{"compound": "tetragonal perovskite PbTiO3", "system": "rhodium dopant on a lead site", "method": "r2SCAN meta-GGA", "rhodium Bader net charge at a total defect charge of 0 [e]": 0.89, "rhodium Bader net charge at a total defect charge of -1 [e]": 0.59}
{"compound": "ordered Mg0.125Zn0.875Se", "space_group": "F-43m, #216", "system": "rhodium dopant on a zinc site, ordered alloy, Wyckoff position 4b, coordinated by 4 Se at an average distance of 2.47 Å", "method": "r2SCAN meta-GGA", "rhodium Bader net charge at a total defect charge of +2 [e]": 0.41, "rhodium Bader net charge at a total defect charge of +1 [e]": 0.43, "rhodium Bader net charge at a total defect charge of 0 [e]": 0.44, "rhodium Bader net charge at a total defect charge of -1 [e]": 0.25}
{"compound": "HfZrO4", "space_group": "Cmmm", "system": "Rh on Zr's site", "method": "r2SCAN meta-GGA", "rhodium Bader net charge at a total defect charge of -5 [e]": -0.18}